At the r²SCAN level, ScGeNbO6 (space group P42nm) (remark: signs depend on the cell's orientation) shows a linear electro-optic coefficient r33 of 6.18 pm/V, a linear electro-optic coefficient r13 of 1.34 pm/V and a linear electro-optic coefficient r51 of 0.97 pm/V.
According to r²SCAN, CuPt-ordered Ga2AsP (space group R3m) (remark: signs depend on the cell's orientation) has a linear electro-optic coefficient r33 of -2.02 pm/V, a linear electro-optic coefficient r22 of 1.43 pm/V, a linear electro-optic coefficient r13 of 1.03 pm/V and a linear electro-optic coefficient r51 of 1.02 pm/V.
At the r²SCAN level, monoclinic Cu₂SiS₃ (remark: signs depend on the cell's orientation) shows a linear electro-optic coefficient r21 of 1.82 pm/V, a linear electro-optic coefficient r62 of 1.78 pm/V, a linear electro-optic coefficient r42 of -1.74 pm/V, a linear electro-optic coefficient r11 of -1.52 pm/V, a linear electro-optic coefficient r23 of -1.30 pm/V and a linear electro-optic coefficient r31 of 0.98 pm/V.
According to r2SCAN and r2SCAN+rVV10, InPSeS₃ (space group P1) (remark: signs depend on the cell's orientation) has a linear electro-optic coefficient r42 of -3.55 pm/V, a linear electro-optic coefficient r43 of 1.21 pm/V, a linear electro-optic coefficient r32 of 1.16 pm/V, a linear electro-optic coefficient r22 of 1.16 pm/V, a linear electro-optic coefficient r11 of 0.98 pm/V and a linear electro-optic coefficient r53 of 0.59 pm/V.
According to r²SCAN, Ca₄DyO₁₀B₃ (space group Cm) (remark: signs depend on the cell's orientation) has a linear electro-optic coefficient r53 of 0.77 pm/V, a linear electro-optic coefficient r13 of 0.73 pm/V, a linear electro-optic coefficient r23 of -0.66 pm/V and a linear electro-optic coefficient r51 of 0.43 pm/V.
According to r²SCAN, BaGe₆N₈ (space group Imm2) (remark: signs depend on the cell's orientation) has a linear electro-optic coefficient r23 of -1.64 pm/V, a linear electro-optic coefficient r13 of -1.34 pm/V, a linear electro-optic coefficient r33 of 1.07 pm/V, a linear electro-optic coefficient r42 of -0.94 pm/V and a linear electro-optic coefficient r51 of -0.09 pm/V.
At the r2SCAN and r2SCAN+rVV10 level, Rb₂TeSe₂ (space group Cmc2₁) (remark: signs depend on the cell's orientation) shows a linear electro-optic coefficient r33 of 43.3 pm/V, a linear electro-optic coefficient r51 of 38.6 pm/V, a linear electro-optic coefficient r13 of 34.3 pm/V, a linear electro-optic coefficient r42 of 2.61 pm/V and a linear electro-optic coefficient r23 of 2.40 pm/V.
At the r2SCAN and r2SCAN+rVV10 level, InSbSe (space group Pm) (remark: signs depend on the cell's orientation) shows a linear electro-optic coefficient r42 of 0.78 pm/V, a linear electro-optic coefficient r51 of 0.70 pm/V, a linear electro-optic coefficient r23 of -0.37 pm/V and a linear electro-optic coefficient r31 of -0.32 pm/V.
According to r²SCAN, CaSi₇N₁₀ (space group Pc) (remark: signs depend on the cell's orientation) has a linear electro-optic coefficient r62 of -0.40 pm/V, a linear electro-optic coefficient r42 of -0.37 pm/V, a linear electro-optic coefficient r21 of -0.05 pm/V and a linear electro-optic coefficient r31 of -0.01 pm/V.
At the r²SCAN level, VNa₃OS₃ (space group Cmc2₁) (remark: signs depend on the cell's orientation) shows a linear electro-optic coefficient r51 of -2.50 pm/V, a linear electro-optic coefficient r42 of -2.26 pm/V, a linear electro-optic coefficient r13 of -1.38 pm/V, a linear electro-optic coefficient r33 of 0.89 pm/V and a linear electro-optic coefficient r23 of -0.87 pm/V.
According to r²SCAN, La2Bi4O9 (space group C2) (remark: signs depend on the cell's orientation) has a linear electro-optic coefficient r43 of 6.83 pm/V, a linear electro-optic coefficient r22 of 4.18 pm/V, a linear electro-optic coefficient r63 of -2.45 pm/V, a linear electro-optic coefficient r32 of 2.25 pm/V, a linear electro-optic coefficient r61 of 1.64 pm/V and a linear electro-optic coefficient r12 of 1.40 pm/V.
According to r2SCAN and r2SCAN+rVV10, Cd₂HgS₃ (space group Cc) (remark: signs depend on the cell's orientation) has a linear electro-optic coefficient r33 of 8.17 pm/V, a linear electro-optic coefficient r21 of 5.49 pm/V, a linear electro-optic coefficient r62 of 5.09 pm/V, a linear electro-optic coefficient r11 of -4.81 pm/V, a linear electro-optic coefficient r23 of -4.23 pm/V and a linear electro-optic coefficient r51 of -3.69 pm/V.